First-principles data

1. BN in F-43m, Fe on B's site, charge 0, spin 5/2, about Td symmetry, nucleus: B with 4 N at 1.56 Å, 3.61 Å from the atom with the most spin, mean of 6 alike: PBEsol on HSE06 geometries a_iso(¹¹B) -0.01 MHz, ¹¹B anisotropic hyperfine constant b (A∥ = a + 2b) 0.51 MHz, ¹¹B quadrupolar coupling constant CQ -0.05 MHz, Voronoi spin population of the atom 0.000 electrons
2. ordered Hf0.5Zr0.5O2 in Pc, Hf vacancy defect, N↑ − N↓ equivalent to 0 μB at q = 0 and 1 μB at q = -1: DD-r²SCAN + one-dimensional multiphonon theory with HSE06 coupling (remark: the same atoms are lower as another defect; a lower electronic state was found; the carrier changes its orbital on the way; one vibration describes it poorly; the host also self-traps holes; other routes probably dominate; such values missed their lab check badly, and real capture can be far faster) σp(T = 300 K) for direct multiphonon capture of a hole at a defect of charge -1 2.7e-19 cm²
3. an adlayer of NH2 on Al/Ru-terminated RuAl(110), 1.01 nm² cell: optB88-vdW//rev-vdW-DF2 (remark: not checked against measurements; lies above a mixture of thinner and denser layers in rev-vdW-DF2) average formation energy per adsorbate with respect to NH3 and H2 gases, 12.8 adsorbates/nm² -0.18 eV
4. non-crystalline Ga-Zn oxide of metal composition Ga:Zn = 1:5, Zn atom (bonded to 4 O; 3.88 Å from the defect) at an O vacancy (charge +2; the missing O was bonded to 4 Zn; nearest metals Zn at 2.3 Å, Zn at 2.4 Å, Zn at 2.6 Å, Zn at 3.3 Å and Zn at 3.4 Å): r2SCAN meta-GGA (remark: not checked against measurements; a learned potential made the glass; without the cell's charged background, about 0.2 eV higher per unit of positive charge; with the core hole its sign may differ) initial-state ΔBE(Zn 1s) vs. the Zn mean in the defect-free film 0.26 eV, defect-induced initial-state shift in the Zn 1s binding energy of the same atom 0.14 eV
5. cleavage of the Cd–S bond by HF in water for the Cd(OH)(H2O)2-SH cluster model of CdS, 3 additional explicit H₂O, etchant at 1 mol L⁻¹, alternative pathway (direct, no adduct) rather than the lowest found: LC-ωPBE-D3(BJ)/SMD//B3LYP-D4 (remark: this method missed its lab check; the metal has fewer neighbors than in many solids, so may react far more easily than its film; the metal may hold too few waters; ωB97M-V's barriers on metals are below measured ones) overall free-energy barrier ΔG‡ (25 °C, largest climb from the reactants or any earlier minimum) 70.3 kJ mol⁻¹
6. gaseous GeH3(OSiMe3), name: (trimethylsiloxy)germane: binary-encounter-Bethe (BEB) theory on G0W0 levels//ωB97X-D3(BJ) (remark: not checked against measurements) rate coefficient for ionization by electron impact (Maxwell–Boltzmann distribution, k_BT_e = 2 eV) 3.3e-16 m³/s, rate coefficient for ionization by electron impact (Maxwell–Boltzmann distribution, k_BT_e = 3 eV) 3.2e-15 m³/s, rate coefficient for ionization by electron impact (Maxwell–Boltzmann distribution, k_BT_e = 5 eV) 2.3e-14 m³/s, rate coefficient for ionization by electron impact (Maxwell–Boltzmann distribution, k_BT_e = 10 eV) 1.3e-13 m³/s
7. ditantalum nitride in P-31m, Ga substituting for Ta: r2SCAN meta-GGA (remark: not checked against measurements) heat of solution of gallium (references: bulk Ga and bulk Ta) 2.51 eV
8. anatase titanium dioxide, complex formed by N substituting for O and N substituting for O, charge -1, spin 1/2, about C1 symmetry, nucleus: N with 3 Ti at 1.87 to 1.92 Å, part of the defect, 2.7 Å from the atom with the most spin: r²SCAN on HSE06 geometries (remark: this charge is never the stable one; in a test radical the isotropic part was over 25% off the all-electron value) isotropic ¹⁴N hfcc 12.3 MHz, ¹⁴N anisotropic hyperfine constant b (A∥ = a + 2b) 5.90 MHz